Simulation summary

Crystal & System & Functional & Remark & Result \\
\hline
(110) surface of silicon with every outermost atom terminated by a single hydrogen atom & etch step (*Si)(*SiH)2SiH + H2O(g) + H2O(g) → (*Si)(*SiH)SiH(OH) + *SiH2 + H2O(g) (H2O breaking the Si-Si chain bond, with a second H2O as the proton's relay), 1.25 nm² surface cell & r2SCAN+rVV10 & not checked against measurements & co-adsorption energy of both molecules before reaction (negative if bound) -0.53 eV; reaction energy (from the separated reactants to the separated products) 0.21 eV; reaction energy (from the separated reactants to the adsorbed products, before desorption) -0.14 eV; desorption energy of the gaseous product 0.35 eV \\
α-cristobalite SiO2(101) surface with a single-silanol density of 4.9 nm⁻² & reaction O-SiPh(OMe)2* + H2O + H2O → O-SiPh(OH)(OMe)* + MeOH + H2O (co-reactant's ligand exchange; following O-H* + SiPh(OMe)3 → O-SiPh(OMe)2* + MeOH; the grafted Si is bonded to one O of the surface), 1.63 nm² surface cell & ωB97M-V//r2SCAN+rVV10 & not checked against measurements & co-adsorption energy of both molecules before reaction (negative if bound) -1.26 eV; reaction energy (from the separated reactants to the separated products) 0.08 eV; reaction energy (from the separated reactants to the separated products, at the best site found) -0.03 eV; reaction energy (from the separated reactants to the adsorbed products, before desorption) -1.02 eV; desorption energy of both gaseous products 1.10 eV \\
(10-10) face of beta-Si3N4 carrying 4.5 NH2 and 4.5 NH groups per square nanometer & etch step (*N)3Si(NH2) + HF(g) + HF(g) → (*N)2SiF(NH2) + *NH + HF(g) (HF breaking the Si-N back bond, with a second HF as the proton's relay), 1.32 nm² surface cell & HSE06-D3(BJ)//r2SCAN+rVV10 with a CCSD(T) cluster correction & not checked against measurements; a lower adsorbed state, with the proton already passed, may exist; a proton is already shared or passed in the adsorbed state & co-adsorption energy of both molecules before reaction (negative if bound) -1.61 eV \\
Si0.5Ge0.5(100) 2×1 with a single H bonded to each dimer atom & etch step (*Ge)GeF3 + HF(g) + H2O(g) → *GeH + GeF4(g) + H2O(g) (HF breaking the last Ge-Ge back bond, with H2O as the proton's relay; once the site has reacted with 2 HF), 1.22 nm² surface cell & rev-vdW-DF2//r2SCAN+rVV10 & not checked against measurements; one random arrangement of the alloy & co-adsorption energy of both molecules before reaction (negative if bound) -0.91 eV; reaction energy (from the separated reactants to the separated products) 0.52 eV; reaction energy (from the separated reactants to the adsorbed products, before desorption) 0.39 eV; desorption energy of both gaseous products 0.13 eV \\
H-Ge(100) surface (2×1, 1 H on each dimer atom) & etch step (*Ge)2(*GeH)GeH + HF(g) + H2O(g) → (*Ge)2GeHF + *GeH2 + H2O(g) (HF breaking the Ge-Ge dimer bond, with H2O as the proton's relay), 1.28 nm² surface cell & HSE06-D3(BJ)//r2SCAN+rVV10 with a ωB97M-V cluster correction & not checked against measurements & co-adsorption energy of both molecules before reaction (negative if bound) -0.70 eV; reaction energy (from the separated reactants to the separated products) -0.36 eV; reaction energy (from the separated reactants to the adsorbed products, before desorption) -0.67 eV; desorption energy of the gaseous product 0.32 eV \\
GaAs(110), with one OH on each top Ga and one H on each top As & etch step *Ga + *OH + HF(g) + H2O(g) → *Ga-F + H2O(g) + H2O(g) (HF turning OH into H2O, with H2O as the proton's relay), 1.35 nm² cell & ωB97M-V//r2SCAN+rVV10 & not checked against measurements; the surface is metastable, as it has a lower form & co-adsorption energy of both molecules before reaction (negative if bound) -1.23 eV; reaction energy (from the separated reactants to the separated products) -0.07 eV; reaction energy (from the separated reactants to the separated products, at the best site found) -0.37 eV; reaction energy (from the separated reactants to the adsorbed products, before desorption) -1.49 eV \\